Simulation summary

Ga5 In1 P3 Sb3 in No. 156, -3% (11-20) biaxial strain / r²SCAN / minimum optical phonon frequency ω<sub>min</sub> at the Γ point (imaginary modes negative) 24.89 cm^-1
GdHBr2 in P63/mmc / r²SCAN+D3(BJ) (remark: without LO-TO splitting) / highest phonon wavenumber at q = 0 (without LO–TO splitting) 1109 cm^-1
CsSrBiBr6 in P312 / r²SCAN (remark: without LO-TO splitting) / highest phonon wavenumber at q = 0 (without LO–TO splitting) 159 cm^-1
Al2 P1 Sb1 in No. 115, ε<sub>biax</sub> = +2% in the (110) plane, all other strains zero / WC / calculated band gap 0.5 eV
Pt5 V1 in No. 65 / rev-vdW-DF2 / average DOS within approximately ±0.2 eV of the Fermi level 1.170 states/eV per atom / degree of spin polarisation around E<sub>F</sub> 21.69 % / largest atomic spin magnetic moment 0.697 Bohr magnetons
Au3 C6 Li1 Na2 in No. 155 / PBEsol / average electron effective mass 0.29 m0
Re2 V1 in No. 139 / PBEsol / calculated band gap 0.0 eV
BaMgSO in Cmcm / DD-RSH-CAM / calculated band gap 4.3 eV
Mg5CdO6 in P-3m1 / LDA (remark: doubtful: it includes the strain energy of another functional's geometry) / E<sub>f</sub> -2.7 eV/atom
Al1 Ga1 In1 N5 Sc2 in No. 8 / r²SCAN / Al–neighbour distance averaged over the 6 closest atoms 2.118 Å / Ga–neighbour distance averaged over the 6 closest atoms 2.177 Å
Al1 Se3 Te1 Tl1 Zn1 in No. 1, -1% (001) biaxial strain / PBEsol / strain energy per atom 1.042 meV per atom / average in-plane stress (σ<sub>xx</sub> + σ<sub>yy</sub>)/2 (tensile > 0) -0.627 GPa
strontium pyrophosphate (Sr<sub>2</sub>P<sub>2</sub>O<sub>7</sub>) in No. 12 / r²SCAN+D4 / E<sub>f</sub> -3.0 eV/atom